We ran r²SCAN on HSE06 geometries on a pair made of an aluminum vacancy and yttrium substituting for aluminum (VAl–YAl) in w-AlN (charge -1, spin 1, about Cs symmetry, nucleus: Al with 4 N at 1.86 to 1.89 Å, 1.86 Å from the atom with the most spin, mean of 2 alike) and found that its quadrupole coupling eQVzz/h of ²⁷Al is 3.25 MHz and its net spin on the atom (in its Voronoi cell) is -0.005 electrons.

We ran HSE06 on a pair made of hafnium substituting for aluminum and gallium substituting for aluminum (HfAl–GaAl) in theta-Al2O3 (No. 12) (charge 0, spin 1/2, on the Al site with 4 O at a mean 1.77 Å and the Al site with 6 O at a mean 1.93 Å, about C1 symmetry, nucleus: Al with 6 O at 1.80 to 2.01 Å, 4.42 Å from the atom with the most spin) (remark: this charge is never the stable one) and found that its quadrupole coupling eQVzz/h of ²⁷Al is -6.95 MHz, its field-gradient asymmetry η is 0.62, its net spin on the atom (in its Voronoi cell) is 0.008 electrons, its net s spin on the atom (in its PAW sphere) is 0.004 electrons, its net p spin on the atom (in its PAW sphere) is 0.003 electrons and its net d spin on the atom (in its PAW sphere) is 0.001 electrons.